Simulation summary

Calculations on ErCl3 [C2/m] with r2SCAN+rVV10 (remark: 4f moments left out) yield a magnetic moment of 0.0 μB/atom.

With r²SCAN, we obtain for Sc3Ti4Ge2N10 [P-1] a magnetic moment of 0.0 μB/atom.

Calculations on TmPdSn [Pnma] with r²SCAN (remark: 4f moments left out) yield a magnetic moment of 0.0 μB/atom.

Calculations on Sr3Ca2ZrIr [P4/nmm, #129] with r²SCAN yield a magnetic moment of 0.1 μB/atom.

With r2SCAN+rVV10, we obtain for CdBe4Se5 [I-4m2, #119] a magnetic moment of 0.0 μB/atom.

Calculations on Ag2InGaO4 [P-3m1, #164] with r²SCAN yield a magnetic moment of 0.0 μB/atom.

Calculations on thallium indium disulfide [C2/c, #15] with r2SCAN+rVV10 yield a magnetic moment of 0.0 μB/atom.

With r²SCAN, we obtain for Co3Ni12Ga [Im-3m, #229] a magnetic moment of 0.9 μB/atom.

With r²SCAN, we obtain for Ga5Al7O17 [Cm, #8] a magnetic moment of 0.0 μB/atom.

Calculations on NaCaTa2O4F [P-6c2, #188] with r²SCAN yield a magnetic moment of 0.0 μB/atom.

Calculations on NaRhPdSb [P4/nmm, #129] with GGA-PBEsol yield a magnetic moment of 0.0 μB/atom.

With r2SCAN+U, we obtain for Cu2MgTiO4 [C2/m, #12] a magnetic moment of 0.0 μB/atom.

Calculations on CsGeSbS4 [P2_1, #4] with r2SCAN+rVV10 yield a magnetic moment of 0.0 μB/atom.

Calculations on HfWO5 [P-1, #2] with r2SCANh yield a magnetic moment of 0.0 μB/atom.

Calculations on Mg6GeO8 [Fm-3m] with HSE yield a magnetic moment of 0.0 μB/atom.

Calculations on ScGeSe3 [P-31m] with r2SCAN+rVV10 yield a magnetic moment of 0.0 μB/atom.